When a Ge dangling bond (backed by two Ge and one O) near the interface of Al2O3 on Ge(001) (0.3 Å into the Ge from interface 2, the lower (001) face of Ge against Al2O3, total charge 0, reaction: Ge• + H2 → Ge-H + H) is calculated with RPBE (remark: one path at one site in one model; the released atom ends up bonded, not free; an end point may not be fully relaxed; not checked against measurements), the E_FS − E(DB⁰) − E(H2, gas) is 1.19 eV and the total-energy change from separated reactants to separated products is 2.06 eV. We ran r2SCAN+rVV10 on rescaled rev-vdW-DF2 geometries on one Pt atom replacing one Si atom 5.6 Å under the Si-terminated (021) face of ZrSi2 (axes c < a < b) (remark: the same calculation in rev-vdW-DF2 missed its lab check on pure metals) and found that its substitution energy of Pt for Si relative to bulk Pt and bulk Si is 0.35 eV. We ran ωB97M-V//PBE0-D3(BJ) on the gas-phase reaction Ru(acac)3 + NH3 → Ru(NH2)(acac)2 + Hacac (acac: acetylacetonato) (remark: not checked against measurements; the saddle lies below the separated products; a lower saddle may have been missed; the barrier from the reactants' complex may be much higher) and found that its enthalpy of activation, ΔH‡, at T = 298 K for a single step, with separated reactants as the zero of enthalpy is 105.0 kJ/mol, its single-step activation free energy from separated reactants at 298 K and 1 bar is 148 kJ/mol, its single-step activation free energy from separated reactants at 500 K and 1 bar is 178 kJ/mol and its single-step activation free energy from separated reactants at 700 K and 1 bar is 208 kJ/mol. We ran optB88-vdW//rev-vdW-DF2 on OSiO adsorbed on Al/Co-terminated CoAl(110) (remark: the same calculation in rev-vdW-DF2 missed its lab check) and found that its reaction energy to form it from the gases H2O, SiH4 and H2 is -2.58 eV. When an isolated pair of neutral In and Pb atoms (lowest electronic state found) is calculated with scalar-relativistic r2SCAN, the energy gap between the two lowest electronic configurations found at 0.9 Å is 0.66 eV, the energy gap between the two lowest electronic configurations found at 1.2 Å is 0.42 eV, the energy gap between the two lowest electronic configurations found at 1.3 Å is 0.64 eV, the energy gap between the two lowest electronic configurations found at 2 Å is 0.41 eV, the energy gap between the two lowest electronic configurations found at 2.2 Å is 0.15 eV and the energy gap between the two lowest electronic configurations found at 2.4 Å is 0.59 eV. When the CO2/Mo(321) adsorption system is calculated with rev-vdW-DF2, the shortest O–Mo bond length between adsorbate and surface is 2.24 angstrom, the shortest C–Mo bond length between adsorbate and surface is 2.08 angstrom and the maximum O-C bond length within the adsorbate is 1.34 angstrom. We ran rev-vdW-DF2//r2SCAN+rVV10 on the reaction Cl* + H* → HCl(g) (recombinative desorption; both atoms leave one Ge atom) with both atoms from the first of two neighbouring top atoms that aren't dimerised (GeH-Cl and GeH-H) on H-terminated Si(001)-(2×1) except at the reaction site (in-plane supercell area 2.36 nm²) (remark: r2SCAN+rVV10 missed its lab check on barriers) and found that its activation barrier is 1.67 eV and its backward barrier from the adsorbed products is 0.66 eV. We ran r2SCAN ΔSCF on r2SCAN+rVV10 geometries on a Cl atom (in Cl3Hf; bonded to Hf, and to Zr of the surface) of the adsorbed product of the step O-H* + HfCl4 → O-HfCl3* + HCl on OH-terminated m-ZrO2(-111) (4.5 bridging OH nm⁻²) (surface coverage 0.75 nm⁻²) (remark: not checked against measurements; the product may have lower forms) and found that its Cl 2p3/2 CLS vs. Hf-bonded Cl in gas-phase HfCl4 is -3.16 eV, its initial-state contribution to the chlorine 2p3/2 chemical shift from chlorine bonded to hafnium in HfCl4 vapour is -1.88 eV and its core-hole screening part of the Cl 2p3/2 CLS relative to Cl bonded to Hf in an isolated HfCl4 molecule is -1.28 eV. When the (V_Al + Mg_Al) complex in alpha-aluminum(III) oxide (space group R-3c) (charge -1, spin 1/2, about C1 symmetry, nucleus: Al with 6 O at 1.76 to 2.08 Å, 1.92 Å from the atom with the most spin) is calculated with r2SCAN on HSE06 geometries (remark: the ground state is unsure; the isotropic part lacks core polarization), the a_iso(²⁷Al) is -14.8 MHz and the axial part b of the aluminum-27 hyperfine interaction (A∥ = A_iso + 2b) is 1.09 MHz. When As in place of one Si atom in the top plane of the Ru/Si-terminated CsCl-type RuSi(110) surface is calculated with rev-vdW-DF2 (remark: this method missed its lab check on pure metals), the ΔE_sub (As from AsH3(g) − 3/2 H2(g), Si to Si(s)) is -0.69 eV and the solute segregation energy (zero at the corresponding site 4.2 Å deep, negative where this site is more stable) is -1.26 eV. When the reaction [Ce(C2O4)(H2O)6]⁺ ⇌ [Ce(C2O4)(OH)(H2O)4] + H2O + H⁺ in aqueous solution (ligand, in any protonation state: oxalate) is calculated with r2SCAN-D4/SMD//B3LYP-D4 with 12 explicit outer waters (remark: the same calculation in ωB97M-V/SMD missed its lab check; the method's mean absolute error on like measurements is 2.6 log units; Ce's f orbital was held fixed, which can move it by several kJ/mol), the acid ionization constant (pK_a) at 25 °C is 5.1. We ran hybrid DFT (HSE06) on interstitial H near the SiO2/GaN interfaces on both polar faces (in amorphous SiO2, 0.1 Å from interface 2 with N-face GaN(000-1), bonded to 1 N in charge state +1 and to 1 Si in charge state -1) (remark: one site in one model; one charge is only metastable; this method missed its lab check) and found that its (+1/-1) charge transition level above the VBM of GaN is 3.39 eV, its E_c − E(+1/-1), GaN is -0.18 eV, its Fermi level above the amorphous SiO2 VBM at which charge states +1 and -1 have equal formation energy is 4.45 eV and its trap depth below the conduction band of amorphous SiO2, +1/-1 transition is 3.02 eV. When an O atom (bonded to 3 In; 3.64 Å from the defect) at an O vacancy holding one H (charge +1; as H on metal; the missing O was bonded to 4 In; nearest metals In at 2.0 Å, In at 2.2 Å, In at 2.8 Å, In at 3.0 Å and In at 3.6 Å) in amorphous In-Zn oxide (In:Zn = 5:1) is calculated with DFT (r2SCAN) (remark: not checked against measurements; a learned potential made the glass; without the cell's charged background, about 0.2 eV higher per unit of positive charge; with the core hole its sign may differ), the O 1s binding energy shift without final-state effects, relative to the O average in the defect-free film is 0.04 eV and the initial-state O 1s core-level binding energy shift relative to the same atom in the defect-free structure is 0.00 eV. We ran B3LYP-D4/C-PCM with no outer waters on [CrCl4(OH)(H2O)]2− in water (oct., spin mult. 4) and found that its highest vibrational wavenumber in the harmonic approximation is 3777 cm⁻¹. We ran r2SCAN+rVV10 on the reaction [C5H7O2]* + Ru(tmm)(CO)3 → [C5H7O2]Ru(tmm)(CO)2* + CO (Ru(tmm)(CO)3 = tricarbonyl(trimethylenemethane)ruthenium) at a full inhibitor layer of acetylacetone (enol) (bound by Hacac + OH* → C5H7O2* + H2O; 2.8 per nm²), less one molecule per cell, on model native oxide of Cu: Cu2O(100), bridging OH coverage 5.6 per nm² (in-plane cell area 1.43 nm²) (remark: an unconfirmed saddle) and found that its QTAIM charge of the reacting O atom at the transition state is -1.23 e, its QTAIM charge of the reacting Ru atom at the transition state is 0.89 e and its QTAIM charge of the reacting C atom at the transition state is 1.09 e. We ran DFT (r2SCAN) on moly disilicide (MoSi2) (space group I4/mmm) (C11b-type, sheared along [1-11] on the (110) plane, remaining stresses relaxed to zero) and found that its small-strain shear modulus is 195 GPa.